Simulation summary

* Sn cluster (n = 5) deposited on α-cristobalite SiO₂(101) with 4.9 Q³ (single) silanols per nm², energetically preferred flat adsorption geometry: r²SCAN+rVV10 (remark: the flat form isn't level) r_min(Sn-Sn) within the cluster 2.73 angstrom, shortest bond length to surface H 2.99 angstrom, cluster net charge from Bader analysis 0.19 e, sum of the Hirshfeld spin moments of the cluster atoms 0.0 Bohr magnetons, cluster adhesion energy referenced to the unrelaxed gas-phase cluster in its supported shape (positive means bound) 0.75 eV